DFT results

Rb2Hg2PdBr8 (rubidium mercury palladium bromide) [C2/m]; r²SCAN+rVV10; net magnetic moment μ: 0.00 μ_B/atom
MoBeGe (molybdenum beryllium germanide) [Cmcm]; r2SCAN meta-GGA; volume: 12.5 Å3/atom
Li2CaPd2O4 [C2/m], temperature: 300; Boltzmann equation in PET-MAD, on a structure that the potential relaxed and DFT didn't; orientationally averaged κph at T = 300 K from the BTE with MLIP force constants: 12.28 W/(m·K); κL along the highest-κL direction (BTE, MLIP, 300 K): 23.83 W/(m·K); min. principal κL (300 K, BTE, MLIP): 4.48 W/(m·K); ratio of κL along the most conductive direction to that along the least conductive at 300 K (Boltzmann transport, ML interatomic potential): 5.32; κL,avg (300 K, isotopically pure, BTE, MLIP): 12.68 W/(m·K); avg. phonon linewidth/frequency (300 K, BTE, ML potential): 2.1 %
LaBiOS2 [P4/nmm]; r2SCAN meta-GGA; net magnetic moment μ: 0.00 μ_B/atom
VH2BO5 [Cc]; r2SCAN meta-GGA; density: 2.99 g/cm3; cohesive energy per atom: 5.30 eV/atom
YInGe2O7 [C2]; r2SCAN meta-GGA; effective mass of electrons: 0.37 m_0
Sr4As2O [I4/mmm]; HSE06 hybrid DFT; volume: 27.4 Å3/atom
ZrICl [C2/m]; HSE06 hybrid DFT; calculated band gap: 1.06 eV
KMgAlF6 (potassium magnesium aluminum fluoride) [Imma]; r2SCAN meta-GGA; high-frequency dielectric constant: 1.84; lowest optic-mode frequency ω_opt,min: -48 cm-1; frequency of the highest optical mode at the Γ point (LO–TO splitting included): 720 cm-1
Tl2SnSb2S6 [P-3]; r²SCAN+rVV10; density: 5.43 g/cm3; decomposition energy ΔEd (compound minus competing phases): 19 meV atom⁻¹; cohesive energy per atom: 3.36 eV/atom
Be5Zn [F-43m]; r2SCAN meta-GGA; volume: 9.0 Å3/atom
CaAu5 intermetallic [F-43m]; isotropic Eliashberg theory in PBEsol; isotropic Migdal–Eliashberg critical temperature: 0.2 K [measured: superconducting temperature 0.38 K (AuBe5 type)]